First-principles data

| Compound | Functional | Transition-state Al–C bond length for the bond being broken [angstrom] | Magnitude of the imaginary frequency at the transition state in the rigid-slab approximation [cm-1] | q_Bader(ads) at the TS [e] | Change in forward activation energy on including zero-point energy [eV] |
|---|---|---|---|---|---|
| the reaction AlCpCl2* → AlCl2* + (Cp)* on Al-terminated Ni2Al3(10-11) | rev-vdW-DF2 | 2.55 | 35 | -2.51 | -0.07 |